First-principles data

When MgSb (magnesium antimonide) in No. 61 is calculated with DFT-HSE06, the calculated minimum vertical gap between the valence and conduction bands is 1.61 eV.
When LuScAl₂O₆ (lutetium scandium aluminum oxide) in No. 11 is calculated with DFT-HSE06, the calculated minimum vertical gap between the valence and conduction bands is 6.90 eV.